DFT-HSE06 gives Rb2KNa3F6 [C2] (remark: doubtful: the cell and its end members may not have kept one structure) an excess enthalpy over a mechanical mixture of Immm RbNa2F3 and Immm RbK2F3 of 15.91 meV atom⁻¹.